Calculated properties

Q: What does GW (G₀W₀@r2SCAN) give for NaMgBN2 in I-4m2?
A: The computed band gap is 3.91 eV.

Task: estimate the PBEsol0 result for Ag2AlBS4 in I-4.
Answer: computed band gap 3.83 eV

Q: What does HSE06 give for VSi in Pnma?
A: The computed band gap is 0.00 eV.

Q: What does DSH give for FrLiCdTeSe in C2221?
A: The computed band gap is 2.98 eV.

Q: What does PBEsol give for Zr3N2 in R-3m (under 1.5 GPa)?
A: The computed band gap is 0.00 eV.

Task: estimate the DD-r2SCANH result for In2SeI4 in I4/mmm.
Answer: computed band gap 1.88 eV

Task: estimate the HISS+SOC result for BaSrSn2Te4 in P2/m.
Answer: computed band gap 1.66 eV

Task: estimate the DD-r2SCANH result for Sc2InGaO6 in P-3m1 (under 1.5 GPa).
Answer: computed band gap 4.80 eV